* wolframite-type NiMoO4 (space group P2/c), +2.4% uniaxial strain along [100], other dimensions held: r²SCAN (remark: not the ground state) net magnetic moment μ 0.33 μB/atom
* tetragonal Ag2CoAl3 (space group #123): r2SCAN+rVV10 net magnetic moment μ 0.13 μB/atom
* tetragonal Ti3PdAg2 (space group #123): HSE06 net magnetic moment μ 0.66 μB/atom
* rhombohedral Sn2MoSiO6 (space group #146): SCAN+rVV10 net magnetic moment μ 0.20 μB/atom
* rhombohedral NaCoF6 (space group #148), on the lattice of NaIrF6: BLYP net magnetic moment μ 0.25 μB/atom
* tetragonal Sc2MnAgC (space group #123), +0.5% uniaxial strain along [001]: r2SCAN+rVV10 net magnetic moment μ 0.00 μB/atom
* tetragonal CuRh2Zn (space group #119): HISS net magnetic moment μ 0.35 μB/atom
* hexagonal Ni2Co3Pd (space group #187), -1.5% biaxial strain in the (11-20) plane: HSE06 (remark: doubtful: the run may have ended in a false, metastable or unconverged electronic or spin state) net magnetic moment μ 1.36 μB/atom
* rhombohedral ZnRhF6 (space group #148): r2SCAN+SOC net magnetic moment μ 0.12 μB/atom
* rhombohedral FeRu2Al (space group #166): MS2 net magnetic moment μ 0.00 μB/atom
* monoclinic Li4IrO4 (space group #12): PBEsol+SOC (remark: not the ground state) net magnetic moment μ 0.29 μB/atom
* cubic Ti3InO (space group #221): LDA net magnetic moment μ 0.00 μB/atom